Calculated properties

Task: estimate the r2SCAN meta-GGA result for triclinic CeHf6O9N3 (P1) (remark: the magnetic order is undecided).
Answer: net magnetic moment μ 0.05 μ_B/atom

Q: What does r²SCAN+rVV10 give for monoclinic NbMo3O11 (P21/m) (remark: the magnetic order is undecided)?
A: The net magnetic moment μ is 0.05 μ_B/atom.

Task: estimate the r²SCAN+rVV10 result for monoclinic Ca3C18F2 (Cm).
Answer: net magnetic moment μ 0.00 μ_B/atom

Q: What does r2SCAN meta-GGA give for orthorhombic Ho2CoGe6 (Cmce) (remark: 4f moments left out)?
A: The net magnetic moment μ is 0.00 μ_B/atom.

Q: What does r²SCAN+rVV10 give for monoclinic K3NaZr2Te6 (C2/m)?
A: The net magnetic moment μ is 0.00 μ_B/atom.

Task: estimate the r2SCAN meta-GGA result for trigonal Sc2CF2 (P-3m1).
Answer: net magnetic moment μ 0.00 μ_B/atom

Q: What does r2SCAN meta-GGA give for tetragonal NbW2B (P42/n)?
A: The net magnetic moment μ is 0.00 μ_B/atom.

Task: estimate the r2SCAN meta-GGA result for cubic Ta15C16 (Im-3m).
Answer: net magnetic moment μ 0.00 μ_B/atom

Task: estimate the r2SCAN meta-GGA result for orthorhombic YCuMgS3 (Pnma).
Answer: net magnetic moment μ 0.00 μ_B/atom

Q: What does r²SCAN+rVV10 give for tetragonal CsHf8Zn2Bi4 (P4/mmm)?
A: The net magnetic moment μ is 0.00 μ_B/atom.

Task: estimate the r2SCAN meta-GGA result for cubic Sc6HfSe8 (P4332).
Answer: net magnetic moment μ 0.00 μ_B/atom

Q: What does r²SCAN+rVV10 give for TcB3O8 (P21)?
A: The net magnetic moment μ is 0.00 μ_B/atom.

Task: estimate the r²SCAN+U result for orthorhombic LiMnP3O9 (P212121) (remark: the magnetic order is undecided).
Answer: net magnetic moment μ 0.00 μ_B/atom

Task: estimate the HSE06 hybrid DFT result for trigonal ThTi2O6 (thorium titanate) (P-31m).
Answer: net magnetic moment μ 0.00 μ_B/atom

Task: estimate the r2SCAN meta-GGA result for orthorhombic CuBS2 (Pna21).
Answer: net magnetic moment μ 0.00 μ_B/atom

Q: What does r2SCAN meta-GGA give for tetragonal NiGa4 (I4/mmm)?
A: The net magnetic moment μ is 0.00 μ_B/atom.